Relaxed structures from a DFT study of a free-standing (100) film of 6 cation layers cut from polar orthorhombic (Pca21) ZrO2; polar axis c, 1×2 cell, bare, doped with 1 Al for Zr and 1 F for O per 51 Å² cell

They can include metastable forms, forms that only their symmetry keeps from distorting, and reference structures, such as a clean host or a free molecule. Many lattices were held, and may come from another functional. Learned potentials proposed many of the starting structures, and made any amorphous part.

A film (1 Al, 1 F, 47 O and 23 Zr atoms), relaxed in r2SCAN+rVV10:
72
Lattice="5.0622 0 0 0 10.1693 0 0 0 29.5" pbc="T T F"
O 2.516 2.419 6.999
O 2.523 7.514 7.011
O 0.033 5.101 7.141
O 0.026 0.006 7.153
Zr 1.318 3.706 7.931
Zr 1.316 8.79 7.944
Zr 3.779 1.213 8.074
Zr 3.789 6.298 8.075
O 4.904 2.722 8.812
O 4.909 7.805 8.837
O 2.473 4.982 9.002
O 2.465 10.069 9.022
O 2.461 2.449 9.609
O 2.46 7.538 9.624
O 4.882 0.24 9.87
O 4.891 5.32 9.853
Zr 3.77 3.716 10.545
Zr 3.763 8.804 10.56
Zr 1.337 1.19 10.801
Zr 1.332 6.273 10.8
O 0.293 2.861 11.465
O 0.261 7.928 11.503
O 2.682 4.999 11.76
O 2.679 10.082 11.792
O 2.707 2.461 12.209
O 2.683 7.549 12.232
O 0.281 5.411 12.541
O 0.28 0.331 12.558
Zr 1.368 3.721 13.192
Zr 1.342 8.805 13.212
Zr 3.746 1.177 13.478
Zr 3.777 6.284 13.474
O 4.834 2.866 14.114
O 4.811 7.984 14.172
O 2.432 5.017 14.434
O 2.391 10.098 14.481
O 2.415 2.467 14.841
O 2.387 7.572 14.877
O 4.793 0.347 15.236
O 4.838 5.42 15.187
Zr 3.786 3.72 15.829
Zr 3.705 8.835 15.892
Zr 1.335 1.203 16.133
Zr 1.362 6.257 16.127
O 0.35 2.93 16.788
O 0.105 7.835 16.923
O 2.727 5.017 17.03
O 2.62 10.092 17.133
O 2.766 2.485 17.504
O 2.561 7.565 17.553
O 0.212 0.348 17.853
O 0.347 5.406 17.857
Zr 1.471 3.776 18.492
Zr 1.261 8.859 18.584
Zr 3.95 6.492 18.678
Zr 3.764 1.246 18.843
O 5.05 2.807 19.515
O 4.621 8.196 19.495
O 2.622 5.193 19.574
O 2.269 0.088 19.697
O 2.549 2.675 20.239
O 2.131 7.671 20.401
O 0.042 5.571 20.513
O 4.651 0.419 20.638
Al 1.686 6.03 20.923
Zr 3.91 4.05 21.209
Zr 1.135 1.533 21.286
Zr 3.355 9.134 21.3
O 2.561 5.135 22.129
O 2.211 0.224 22.313
O 0.042 2.867 22.252
F 4.463 8.105 22.501

A film (1 Al, 1 F, 47 O and 23 Zr atoms), relaxed in r2SCAN+rVV10:
72
Lattice="5.0622 0 0 0 10.1693 0 0 0 29.5" pbc="T T F"
O 2.504 2.538 6.989
O 2.504 7.617 6.981
O 0.008 0.103 7.097
O 0.006 5.183 7.1
Zr 1.293 3.817 7.919
Zr 1.296 8.902 7.91
Zr 3.774 1.313 8.034
Zr 3.772 6.398 8.032
O 4.915 2.79 8.818
O 4.914 7.877 8.804
O 2.463 0.008 8.968
O 2.463 5.094 8.976
O 2.458 2.56 9.604
O 2.461 7.644 9.594
O 4.9 0.297 9.793
O 4.901 5.382 9.798
Zr 3.757 3.826 10.535
Zr 3.763 8.906 10.531
Zr 1.319 6.375 10.749
Zr 1.308 1.292 10.752
O 0.225 2.908 11.488
O 0.238 7.991 11.469
O 2.657 0.026 11.721
O 2.657 5.109 11.733
O 2.656 2.577 12.217
O 2.665 7.653 12.202
O 0.236 0.373 12.467
O 0.24 5.469 12.475
Zr 1.321 3.83 13.188
Zr 1.335 8.904 13.185
Zr 3.746 1.272 13.41
Zr 3.759 6.38 13.431
O 4.827 8.03 14.127
O 4.876 2.88 14.164
O 2.413 0.029 14.395
O 2.433 5.105 14.418
O 2.427 2.569 14.865
O 2.419 7.656 14.858
O 4.826 0.378 15.102
O 4.871 5.427 15.102
Zr 3.766 3.822 15.857
Zr 3.768 8.936 15.863
Zr 1.263 1.338 16.047
Zr 1.366 6.311 16.064
O 0.195 7.878 16.77
O 0.2 2.891 16.852
O 2.49 0.008 17.017
O 2.718 5.114 17.053
O 2.7 7.661 17.526
O 2.606 2.538 17.584
O 4.994 0.169 17.687
O 0.268 5.362 17.737
Zr 1.284 8.94 18.363
Zr 1.251 3.772 18.622
Zr 3.824 6.329 18.665
Zr 3.56 1.155 18.804
O 4.914 2.536 19.52
O 0.195 7.67 19.502
O 2.015 0.145 19.617
O 2.54 5.1 19.608
O 2.344 2.6 20.309
O 0.014 5.123 20.345
O 2.868 7.626 20.349
O 4.522 10.162 20.549
Al 4.339 8.444 20.905
Zr 0.897 1.338 21.201
Zr 3.697 3.884 21.223
Zr 1.452 6.374 21.219
O 0.224 7.623 22.1
O 4.878 2.651 22.202
O 2.553 5.112 22.273
F 1.981 0.456 22.519

A film (1 Al, 1 F, 47 O and 23 Zr atoms), relaxed in r2SCAN+rVV10:
72
Lattice="5.0622 0 0 0 10.1693 0 0 0 29.3" pbc="T T F"
O 2.507 2.481 6.976
O 2.506 7.564 6.979
O 0.022 0.079 7.132
O 0.021 5.163 7.139
Zr 1.31 3.761 7.912
Zr 1.308 8.847 7.911
Zr 3.77 1.275 8.054
Zr 3.768 6.359 8.059
O 4.882 2.798 8.788
O 4.882 7.883 8.787
O 2.448 5.042 9.004
O 2.45 10.127 8.997
O 2.441 2.511 9.581
O 2.443 7.594 9.588
O 4.858 0.321 9.851
O 4.855 5.409 9.862
Zr 3.75 3.775 10.524
Zr 3.757 8.859 10.523
Zr 1.331 1.245 10.779
Zr 1.33 6.331 10.787
O 0.284 2.936 11.435
O 0.294 8.026 11.432
O 2.68 5.051 11.778
O 2.683 10.137 11.765
O 2.69 2.514 12.173
O 2.698 7.597 12.188
O 0.295 0.416 12.542
O 0.292 5.506 12.554
Zr 1.344 3.773 13.168
Zr 1.353 8.856 13.169
Zr 3.742 1.24 13.446
Zr 3.735 6.317 13.469
O 4.772 2.985 14.072
O 4.785 8.058 14.072
O 2.394 10.141 14.449
O 2.38 5.055 14.476
O 2.379 2.519 14.795
O 2.394 7.594 14.83
O 4.779 0.435 15.201
O 4.772 5.534 15.228
Zr 3.718 3.783 15.827
Zr 3.765 8.851 15.814
Zr 1.353 1.236 16.084
Zr 1.341 6.32 16.139
O 0.281 2.965 16.717
O 0.346 8.087 16.731
O 2.686 5.053 17.133
O 2.707 10.149 17.067
O 2.662 2.498 17.458
O 2.748 7.605 17.526
O 0.336 0.445 17.867
O 0.284 5.505 17.87
Zr 1.288 3.733 18.491
Zr 1.437 8.94 18.466
Zr 3.757 1.258 18.75
Zr 3.731 6.265 18.798
O 4.648 3.016 19.349
O 4.988 7.946 19.45
O 2.332 5.057 19.698
O 2.686 9.988 19.658
O 2.186 2.473 20.206
O 2.593 7.541 20.345
O 5.013 0.424 20.518
O 4.746 5.409 20.56
Zr 4.063 8.883 21.018
Zr 3.601 3.806 21.188
Al 1.026 1.601 21.298
Zr 1.307 6.29 21.338
O 4.983 2.742 22.048
F 2.114 0.67 22.244
O 0.17 7.801 22.155
O 2.405 5.013 22.324

A film (1 Al, 1 F, 47 O and 23 Zr atoms), relaxed in r2SCAN+rVV10:
72
Lattice="5.0622 0 0 0 10.1693 0 0 0 29.5" pbc="T T F"
O 4.888 1.032 6.996
O 4.884 6.11 6.99
O 2.328 3.404 7.192
O 2.324 8.486 7.184
Zr 1.075 4.866 7.905
Zr 1.078 9.95 7.904
Zr 3.639 2.202 8.109
Zr 3.638 7.287 8.102
O 4.903 3.619 8.773
O 4.897 8.707 8.76
O 2.523 0.68 9.042
O 2.522 5.763 9.045
O 0.003 0.977 9.63
O 0.002 6.063 9.619
O 2.681 3.092 9.943
O 2.68 8.179 9.93
Zr 3.939 4.61 10.54
Zr 3.934 9.693 10.54
Zr 1.415 1.84 10.872
Zr 1.417 6.924 10.862
O 0.147 8.43 11.434
O 0.137 3.338 11.456
O 2.482 0.3 11.826
O 2.484 5.38 11.832
O 5.006 5.759 12.247
O 5 0.675 12.273
O 2.305 7.803 12.648
O 2.302 2.715 12.669
Zr 1.024 4.246 13.216
Zr 1.032 9.331 13.214
Zr 3.56 1.439 13.589
Zr 3.565 6.525 13.566
O 4.833 8.051 14.112
O 4.841 2.957 14.154
O 2.493 4.985 14.549
O 2.483 10.081 14.535
O 5.039 5.387 14.902
O 5.027 0.293 14.955
O 2.7 7.402 15.338
O 2.668 2.329 15.376
Zr 3.946 3.868 15.896
Zr 3.963 8.918 15.909
Zr 1.419 1.04 16.275
Zr 1.425 6.13 16.256
O 0.205 7.688 16.808
O 0.077 2.528 16.876
O 2.476 4.59 17.242
O 2.533 9.719 17.188
O 4.993 5.003 17.548
O 0.013 10.062 17.692
O 2.348 7.033 17.997
O 2.277 1.928 18.094
Zr 0.976 3.477 18.579
Zr 1.125 8.535 18.622
Zr 3.65 0.752 18.911
Zr 3.575 5.754 18.956
O 4.892 7.258 19.472
O 4.884 2.166 19.622
O 2.788 9.264 19.753
O 2.472 4.157 19.878
O 4.996 4.644 20.196
O 0.388 9.551 20.617
O 2.711 6.605 20.736
O 2.723 1.415 20.933
Al 1.991 10.009 21.232
Zr 3.755 3.157 21.259
Zr 4.146 8.001 21.382
Zr 1.376 5.322 21.601
F 0.389 3.357 22.355
O 0.249 6.748 22.369
O 2.856 9.083 22.396
O 2.813 4.309 22.51

A film (1 Al, 1 F, 47 O and 23 Zr atoms), relaxed in r2SCAN+rVV10:
72
Lattice="5.0622 0 0 0 10.1693 0 0 0 29.3" pbc="T T F"
O 2.447 2.502 7.014
O 2.448 7.587 7.015
O 5.018 0.086 7.149
O 5.018 5.17 7.153
Zr 1.244 3.784 7.946
Zr 1.244 8.87 7.945
Zr 3.714 1.289 8.078
Zr 3.713 6.374 8.081
O 4.838 2.792 8.834
O 4.841 7.876 8.833
O 2.398 5.06 9.019
O 2.399 10.146 9.017
O 2.39 2.529 9.625
O 2.395 7.611 9.627
O 4.821 0.306 9.857
O 4.819 5.392 9.864
Zr 3.694 3.795 10.562
Zr 3.702 8.877 10.561
Zr 1.262 1.263 10.801
Zr 1.262 6.35 10.805
O 0.195 2.915 11.495
O 0.21 8.008 11.489
O 2.606 5.075 11.784
O 2.613 10.162 11.777
O 2.617 2.54 12.227
O 2.63 7.624 12.233
O 0.206 0.392 12.544
O 0.202 5.479 12.551
Zr 1.275 3.792 13.208
Zr 1.293 8.881 13.214
Zr 3.684 1.253 13.47
Zr 3.682 6.337 13.485
O 4.748 2.949 14.162
O 4.786 8.008 14.158
O 2.327 5.084 14.465
O 2.348 10.166 14.457
O 2.319 2.546 14.864
O 2.378 7.624 14.875
O 4.744 0.402 15.184
O 4.734 5.485 15.223
Zr 3.664 3.792 15.868
Zr 3.729 8.872 15.885
Zr 1.25 1.262 16.126
Zr 1.262 6.367 16.121
O 0.304 8.058 16.804
O 0.048 2.82 16.905
O 2.597 5.114 17.105
O 2.584 10.145 17.068
O 2.529 2.598 17.533
O 2.726 7.585 17.578
O 0.195 0.284 17.773
O 0.135 5.478 17.848
Al 3.666 6.254 18.375
Zr 3.814 1.418 18.588
Zr 1.381 8.947 18.555
Zr 1.339 4.019 18.678
F 4.701 7.596 19.286
O 0.075 2.599 19.544
O 2.653 0.083 19.587
O 2.796 5.285 19.615
O 2.586 2.647 20.263
O 2.224 7.857 20.312
O 0.156 10.031 20.337
O 0.364 4.945 20.469
Zr 1.352 1.263 21.192
Zr 3.948 3.813 21.245
Zr 3.756 8.932 21.181
Zr 1.48 6.295 21.342
O 4.965 7.51 21.975
O 2.62 0.064 22.205
O 0.062 2.459 22.168
O 2.752 5.061 22.286

A film (1 Al, 1 F, 47 O and 23 Zr atoms), relaxed in r2SCAN+rVV10:
72
Lattice="5.0622 0 0 0 10.1693 0 0 0 29.3" pbc="T T F"
O 2.509 2.511 6.994
O 2.511 7.595 7.004
O 0.021 0.103 7.145
O 0.023 5.191 7.151
Zr 1.311 3.792 7.93
Zr 1.309 8.879 7.931
Zr 3.772 1.302 8.068
Zr 3.776 6.387 8.078
O 4.89 2.818 8.808
O 4.894 7.904 8.816
O 2.456 5.071 9.016
O 2.454 10.157 9.012
O 2.446 2.54 9.6
O 2.455 7.624 9.616
O 4.866 0.341 9.86
O 4.869 5.426 9.871
Zr 3.751 3.808 10.543
Zr 3.763 8.891 10.548
Zr 1.325 1.281 10.792
Zr 1.331 6.362 10.804
O 0.277 2.959 11.458
O 0.288 8.045 11.463
O 2.679 0.005 11.777
O 2.682 5.087 11.788
O 2.681 2.552 12.194
O 2.7 7.634 12.224
O 0.281 0.432 12.551
O 0.292 5.53 12.563
Zr 1.345 3.811 13.19
Zr 1.356 8.891 13.193
Zr 3.729 1.267 13.451
Zr 3.753 6.358 13.495
O 4.779 2.998 14.089
O 4.819 8.078 14.121
O 2.378 0.01 14.461
O 2.405 5.085 14.481
O 2.379 2.548 14.823
O 2.446 7.626 14.89
O 4.753 0.467 15.203
O 4.811 5.535 15.227
Zr 3.736 3.802 15.83
Zr 3.795 8.896 15.879
Zr 1.322 1.26 16.093
Zr 1.358 6.357 16.158
O 0.286 2.966 16.732
O 0.361 8.088 16.763
O 2.731 5.108 17.12
O 2.593 10.119 17.079
O 2.675 2.489 17.51
O 2.679 7.677 17.655
O 0.217 0.272 17.818
O 0.294 5.463 17.852
Al 1.381 9.004 18.174
Zr 1.283 3.731 18.501
Zr 3.672 1.069 18.743
Zr 3.723 6.278 18.74
F 0.232 7.929 19.263
O 4.887 2.712 19.417
O 2.306 9.873 19.591
O 2.478 4.947 19.667
O 2.47 2.37 20.247
O 4.932 5.26 20.448
O 2.821 7.326 20.438
O 4.715 0.202 20.47
Zr 3.786 3.729 21.174
Zr 1.225 1.144 21.259
Zr 1.382 6.219 21.337
Zr 3.686 8.904 21.315
O 0.151 7.721 22.021
O 0.026 2.537 22.115
O 2.513 4.886 22.283
O 2.416 10.102 22.306
